DFT results

Formula & Space group & Theory & Remark & Formation energy [eV per atom] \\
\hline
strontium calcium titanium oxide (SrCaTi2O6) & Amm2 & MACE-MPA-0 (machine-learned potential) & - & -3.27 \\
tantalum niobium nitride (TaNb2N3) & P-6m2 & PBE & - & -1.17 \\
Lu-Y compound LuY & R-3m & PBE & - & 0.05 \\
HfPbSi4N8 & Pm & r2SCAN+rVV10 & doubtful: it includes the strain energy of another functional's geometry & -0.84 \\
GeAs2S4 & Pnma & PET-MAD-S 1.6 (machine-learned potential) & - & -0.17 \\
sodium silver chloride (NaAgCl2) & Amm2 & PBEsol & - & -1.10 \\
CoMnSSe & R3m & r²SCAN & doubtful: it includes the strain energy of another functional's geometry & -0.46 \\
Ca2Mg4AsBi3 & Cm & PBEsol & doubtful: it includes the strain energy of another functional's geometry & -0.64 \\